Simulation summary

crystal	space group	lab value	theory	result
tetragonal Ti$_{2}$Mn$_{2}$Co$_{2}$AlGe	P$\bar{4}$m2	-	PET-OMat-S (machine-learned potential)	elastic constant C44 98.95 GPa; Poisson's ratio (Hill average) 0.277; longitudinal speed of sound in a polycrystal 6.711 km/s; transverse speed of sound in a polycrystal 3.728 km/s; elastic Debye temperature 534.5 K
triclinic bismuth diselenide	P$\bar{1}$	-	HSE12+SOC	calculated band gap 0.57 eV
rock-salt ScP	Fm-3m	a = 5.312 Å (NaCl type), density = 3.364 g/cm³ (X-ray)	r2SCAN meta-GGA	lattice constant a 5.324 Å; density 3.342 g/cm³; mean distance to the nearest neighbour 2.662 Å
monoclinic Cd$_{2}$HgSe$_{2}$Te	Cm	-	r2SCAN meta-GGA	hole mass (harmonic mean over directions) 0.114 m_e